Simulation summary

HSE gives Si substituting for C in Cr4GeC2As (P-6m2) (1 in 8) a density of states N(E) averaged over approximately E<sub>F</sub> ± 0.4 eV of 0.206 states/eV per atom, a spin polarisation in the vicinity of the Fermi level of 2.66 %, a total magnetic moment per cell of 44.12 μB and a maximum local spin moment of 2.944 μB.